Bi3GaSe6 in P21/m by PET-MAD, harmonic, on a structure that the potential relaxed and DFT didn't => wavenumber of the lowest-lying q = 0 optical phonon computed with an ML potential (negative for an unstable mode) 17 cm⁻¹, highest Γ-point phonon frequency without LO-TO splitting (machine-learning potential) 260 cm⁻¹, lowest vibrational wavenumber among modes that double the unit cell (machine-learned force field, negative when imaginary) 9 cm⁻¹, most negative phonon frequency (MLIP, 0 if no imaginary modes) 0 cm⁻¹, maximum phonon frequency (machine-learning potential) 264 cm⁻¹, average vibrational frequency calculated with a machine-learned force field 115 cm⁻¹
CrRuTe3 in Pm by PET-OMat, harmonic, on a structure that the potential relaxed and DFT didn't => wavenumber of the lowest-lying q = 0 optical phonon computed with an ML potential (negative for an unstable mode) 10 cm⁻¹, highest Γ-point phonon frequency without LO-TO splitting (machine-learning potential) 236 cm⁻¹, lowest vibrational wavenumber among modes that double the unit cell (machine-learned force field, negative when imaginary) 5 cm⁻¹, most negative phonon frequency (MLIP, 0 if no imaginary modes) 0 cm⁻¹, maximum phonon frequency (machine-learning potential) 240 cm⁻¹, average vibrational frequency calculated with a machine-learned force field 141 cm⁻¹
Y6CrGe in Amm2 by PET-OMat, harmonic, on a structure that the potential relaxed and DFT didn't => wavenumber of the lowest-lying q = 0 optical phonon computed with an ML potential (negative for an unstable mode) 57 cm⁻¹, highest Γ-point phonon frequency without LO-TO splitting (machine-learning potential) 169 cm⁻¹, lowest vibrational wavenumber among modes that double the unit cell (machine-learned force field, negative when imaginary) 32 cm⁻¹, most negative phonon frequency (MLIP, 0 if no imaginary modes) 0 cm⁻¹, maximum phonon frequency (machine-learning potential) 187 cm⁻¹, average vibrational frequency calculated with a machine-learned force field 109 cm⁻¹
ScAl2N3 in Amm2 by PET-MAD, harmonic, on a structure that the potential relaxed and DFT didn't => wavenumber of the lowest-lying q = 0 optical phonon computed with an ML potential (negative for an unstable mode) 33 cm⁻¹, highest Γ-point phonon frequency without LO-TO splitting (machine-learning potential) 884 cm⁻¹, lowest vibrational wavenumber among modes that double the unit cell (machine-learned force field, negative when imaginary) -57 cm⁻¹, most negative phonon frequency (MLIP, 0 if no imaginary modes) -57 cm⁻¹, maximum phonon frequency (machine-learning potential) 892 cm⁻¹
YGaO2 in R-3m by PET-MAD, harmonic, on a structure that the potential relaxed and DFT didn't => wavenumber of the lowest-lying q = 0 optical phonon computed with an ML potential (negative for an unstable mode) 69 cm⁻¹, highest Γ-point phonon frequency without LO-TO splitting (machine-learning potential) 750 cm⁻¹, lowest vibrational wavenumber among modes that double the unit cell (machine-learned force field, negative when imaginary) 44 cm⁻¹, most negative phonon frequency (MLIP, 0 if no imaginary modes) 0 cm⁻¹, maximum phonon frequency (machine-learning potential) 766 cm⁻¹, average vibrational frequency calculated with a machine-learned force field 293 cm⁻¹
Ti2Ge2O5 in P-4m2 by PET-MAD, harmonic, on a structure that the potential relaxed and DFT didn't => wavenumber of the lowest-lying q = 0 optical phonon computed with an ML potential (negative for an unstable mode) 14 cm⁻¹, highest Γ-point phonon frequency without LO-TO splitting (machine-learning potential) 734 cm⁻¹, lowest vibrational wavenumber among modes that double the unit cell (machine-learned force field, negative when imaginary) 7 cm⁻¹, most negative phonon frequency (MLIP, 0 if no imaginary modes) 0 cm⁻¹, maximum phonon frequency (machine-learning potential) 775 cm⁻¹, average vibrational frequency calculated with a machine-learned force field 347 cm⁻¹
FeP3N6 in P4_32_12 by PET-OMat, harmonic, on a structure that the potential relaxed and DFT didn't => wavenumber of the lowest-lying q = 0 optical phonon computed with an ML potential (negative for an unstable mode) 85 cm⁻¹, highest Γ-point phonon frequency without LO-TO splitting (machine-learning potential) 1118 cm⁻¹, lowest vibrational wavenumber among modes that double the unit cell (machine-learned force field, negative when imaginary) 44 cm⁻¹, most negative phonon frequency (MLIP, 0 if no imaginary modes) 0 cm⁻¹, maximum phonon frequency (machine-learning potential) 1123 cm⁻¹, average vibrational frequency calculated with a machine-learned force field 567 cm⁻¹
Sc2GaTiO6 in R-3 by PET-MAD, harmonic, on a structure that the potential relaxed and DFT didn't => wavenumber of the lowest-lying q = 0 optical phonon computed with an ML potential (negative for an unstable mode) 90 cm⁻¹, highest Γ-point phonon frequency without LO-TO splitting (machine-learning potential) 770 cm⁻¹, lowest vibrational wavenumber among modes that double the unit cell (machine-learned force field, negative when imaginary) 36 cm⁻¹, most negative phonon frequency (MLIP, 0 if no imaginary modes) 0 cm⁻¹, maximum phonon frequency (machine-learning potential) 770 cm⁻¹, average vibrational frequency calculated with a machine-learned force field 372 cm⁻¹
BeSnBi2 in P3m1 by PET-MAD, harmonic, on a structure that the potential relaxed and DFT didn't => wavenumber of the lowest-lying q = 0 optical phonon computed with an ML potential (negative for an unstable mode) -15 cm⁻¹, highest Γ-point phonon frequency without LO-TO splitting (machine-learning potential) 651 cm⁻¹, lowest vibrational wavenumber among modes that double the unit cell (machine-learned force field, negative when imaginary) -15 cm⁻¹, maximum phonon frequency (machine-learning potential) 651 cm⁻¹
HfSnMoTe6 in P1 by PET-MAD, harmonic, on a structure that the potential relaxed and DFT didn't => wavenumber of the lowest-lying q = 0 optical phonon computed with an ML potential (negative for an unstable mode) 1 cm⁻¹, highest Γ-point phonon frequency without LO-TO splitting (machine-learning potential) 287 cm⁻¹, lowest vibrational wavenumber among modes that double the unit cell (machine-learned force field, negative when imaginary) -1 cm⁻¹, maximum phonon frequency (machine-learning potential) 287 cm⁻¹
RhZrSbSe5 in C2/m by PET-MAD, harmonic, on a structure that the potential relaxed and DFT didn't => wavenumber of the lowest-lying q = 0 optical phonon computed with an ML potential (negative for an unstable mode) 26 cm⁻¹, highest Γ-point phonon frequency without LO-TO splitting (machine-learning potential) 279 cm⁻¹, lowest vibrational wavenumber among modes that double the unit cell (machine-learned force field, negative when imaginary) 10 cm⁻¹, most negative phonon frequency (MLIP, 0 if no imaginary modes) 0 cm⁻¹, maximum phonon frequency (machine-learning potential) 281 cm⁻¹, average vibrational frequency calculated with a machine-learned force field 144 cm⁻¹
Al2N in P3m1 by PET-MAD, harmonic, on a structure that the potential relaxed and DFT didn't => wavenumber of the lowest-lying q = 0 optical phonon computed with an ML potential (negative for an unstable mode) 11 cm⁻¹, highest Γ-point phonon frequency without LO-TO splitting (machine-learning potential) 859 cm⁻¹, lowest vibrational wavenumber among modes that double the unit cell (machine-learned force field, negative when imaginary) -27 cm⁻¹, most negative phonon frequency (MLIP, 0 if no imaginary modes) -27 cm⁻¹, maximum phonon frequency (machine-learning potential) 871 cm⁻¹
InWN3 in C2/m by PET-MAD, harmonic, on a structure that the potential relaxed and DFT didn't => wavenumber of the lowest-lying q = 0 optical phonon computed with an ML potential (negative for an unstable mode) 68 cm⁻¹, highest Γ-point phonon frequency without LO-TO splitting (machine-learning potential) 953 cm⁻¹, lowest vibrational wavenumber among modes that double the unit cell (machine-learned force field, negative when imaginary) 51 cm⁻¹, most negative phonon frequency (MLIP, 0 if no imaginary modes) 0 cm⁻¹, maximum phonon frequency (machine-learning potential) 993 cm⁻¹, average vibrational frequency calculated with a machine-learned force field 375 cm⁻¹
Au2HfS3 in P-3m1 by PET-MAD, harmonic, on a structure that the potential relaxed and DFT didn't => wavenumber of the lowest-lying q = 0 optical phonon computed with an ML potential (negative for an unstable mode) -5 cm⁻¹, highest Γ-point phonon frequency without LO-TO splitting (machine-learning potential) 395 cm⁻¹, lowest vibrational wavenumber among modes that double the unit cell (machine-learned force field, negative when imaginary) -5 cm⁻¹, maximum phonon frequency (machine-learning potential) 395 cm⁻¹
CaV4CoInSi in Pmma by PET-OMat, harmonic, on a structure that the potential relaxed and DFT didn't => wavenumber of the lowest-lying q = 0 optical phonon computed with an ML potential (negative for an unstable mode) 14 cm⁻¹, highest Γ-point phonon frequency without LO-TO splitting (machine-learning potential) 431 cm⁻¹, lowest vibrational wavenumber among modes that double the unit cell (machine-learned force field, negative when imaginary) -37 cm⁻¹, most negative phonon frequency (MLIP, 0 if no imaginary modes) -37 cm⁻¹, maximum phonon frequency (machine-learning potential) 435 cm⁻¹
MgPdV2O6 in C2/m by PET-MAD, harmonic, on a structure that the potential relaxed and DFT didn't => wavenumber of the lowest-lying q = 0 optical phonon computed with an ML potential (negative for an unstable mode) 9 cm⁻¹, highest Γ-point phonon frequency without LO-TO splitting (machine-learning potential) 951 cm⁻¹, lowest vibrational wavenumber among modes that double the unit cell (machine-learned force field, negative when imaginary) 4 cm⁻¹, most negative phonon frequency (MLIP, 0 if no imaginary modes) 0 cm⁻¹, maximum phonon frequency (machine-learning potential) 978 cm⁻¹, average vibrational frequency calculated with a machine-learned force field 373 cm⁻¹
Y2Mg2O5 in P-3m1 by PET-MAD, harmonic, on a structure that the potential relaxed and DFT didn't => wavenumber of the lowest-lying q = 0 optical phonon computed with an ML potential (negative for an unstable mode) 105 cm⁻¹, highest Γ-point phonon frequency without LO-TO splitting (machine-learning potential) 582 cm⁻¹, lowest vibrational wavenumber among modes that double the unit cell (machine-learned force field, negative when imaginary) 69 cm⁻¹, most negative phonon frequency (MLIP, 0 if no imaginary modes) 0 cm⁻¹, maximum phonon frequency (machine-learning potential) 655 cm⁻¹, average vibrational frequency calculated with a machine-learned force field 351 cm⁻¹
HfV2O5 in Cmcm by PET-OMat, harmonic, on a structure that the potential relaxed and DFT didn't => wavenumber of the lowest-lying q = 0 optical phonon computed with an ML potential (negative for an unstable mode) 85 cm⁻¹, highest Γ-point phonon frequency without LO-TO splitting (machine-learning potential) 722 cm⁻¹, lowest vibrational wavenumber among modes that double the unit cell (machine-learned force field, negative when imaginary) 54 cm⁻¹, most negative phonon frequency (MLIP, 0 if no imaginary modes) 0 cm⁻¹, maximum phonon frequency (machine-learning potential) 770 cm⁻¹, average vibrational frequency calculated with a machine-learned force field 355 cm⁻¹
Sr2TaP2 in P4/nmm by PET-MAD, harmonic, on a structure that the potential relaxed and DFT didn't => wavenumber of the lowest-lying q = 0 optical phonon computed with an ML potential (negative for an unstable mode) -18 cm⁻¹, highest Γ-point phonon frequency without LO-TO splitting (machine-learning potential) 318 cm⁻¹, lowest vibrational wavenumber among modes that double the unit cell (machine-learned force field, negative when imaginary) -15 cm⁻¹, most negative phonon frequency (MLIP, 0 if no imaginary modes) -18 cm⁻¹, maximum phonon frequency (machine-learning potential) 318 cm⁻¹
CuScO in P3 by PET-MAD, harmonic, on a structure that the potential relaxed and DFT didn't => wavenumber of the lowest-lying q = 0 optical phonon computed with an ML potential (negative for an unstable mode) 13 cm⁻¹, highest Γ-point phonon frequency without LO-TO splitting (machine-learning potential) 712 cm⁻¹, lowest vibrational wavenumber among modes that double the unit cell (machine-learned force field, negative when imaginary) 7 cm⁻¹, most negative phonon frequency (MLIP, 0 if no imaginary modes) 0 cm⁻¹, maximum phonon frequency (machine-learning potential) 712 cm⁻¹, average vibrational frequency calculated with a machine-learned force field 270 cm⁻¹
Mn3InAl5 in P4/nmm, element: In by PET-OMat, harmonic, on a structure that the potential relaxed and DFT didn't => wavenumber of the lowest-lying q = 0 optical phonon computed with an ML potential (negative for an unstable mode) 10 cm⁻¹, highest Γ-point phonon frequency without LO-TO splitting (machine-learning potential) 376 cm⁻¹, lowest vibrational wavenumber among modes that double the unit cell (machine-learned force field, negative when imaginary) 2 cm⁻¹, most negative phonon frequency (MLIP, 0 if no imaginary modes) 0 cm⁻¹, maximum phonon frequency (machine-learning potential) 404 cm⁻¹, average vibrational frequency calculated with a machine-learned force field 224 cm⁻¹
Ca2La3Ge5 in P2_1/c by PET-MAD, harmonic, on a structure that the potential relaxed and DFT didn't => wavenumber of the lowest-lying q = 0 optical phonon computed with an ML potential (negative for an unstable mode) 40 cm⁻¹, highest Γ-point phonon frequency without LO-TO splitting (machine-learning potential) 219 cm⁻¹, lowest vibrational wavenumber among modes that double the unit cell (machine-learned force field, negative when imaginary) 24 cm⁻¹, most negative phonon frequency (MLIP, 0 if no imaginary modes) 0 cm⁻¹, maximum phonon frequency (machine-learning potential) 220 cm⁻¹, average vibrational frequency calculated with a machine-learned force field 122 cm⁻¹
Ag2CuSbO4 in P2_1/c by PET-MAD, harmonic, on a structure that the potential relaxed and DFT didn't => wavenumber of the lowest-lying q = 0 optical phonon computed with an ML potential (negative for an unstable mode) 62 cm⁻¹, highest Γ-point phonon frequency without LO-TO splitting (machine-learning potential) 748 cm⁻¹, lowest vibrational wavenumber among modes that double the unit cell (machine-learned force field, negative when imaginary) 31 cm⁻¹, most negative phonon frequency (MLIP, 0 if no imaginary modes) 0 cm⁻¹, maximum phonon frequency (machine-learning potential) 752 cm⁻¹, average vibrational frequency calculated with a machine-learned force field 287 cm⁻¹
Ta4Si in P2/c by PET-MAD, harmonic, on a structure that the potential relaxed and DFT didn't => wavenumber of the lowest-lying q = 0 optical phonon computed with an ML potential (negative for an unstable mode) 35 cm⁻¹, highest Γ-point phonon frequency without LO-TO splitting (machine-learning potential) 418 cm⁻¹, lowest vibrational wavenumber among modes that double the unit cell (machine-learned force field, negative when imaginary) 18 cm⁻¹, most negative phonon frequency (MLIP, 0 if no imaginary modes) 0 cm⁻¹, maximum phonon frequency (machine-learning potential) 418 cm⁻¹, average vibrational frequency calculated with a machine-learned force field 170 cm⁻¹